CoPt3O6 (No. 65) | HSE06 (remark: the magnetic order is undecided) | max. atomic moment: 2.68 μ_B | magnetization: 0.00 T | energy change from FM to the most stable non-FM ordering: 0.0 meV per magnetic atom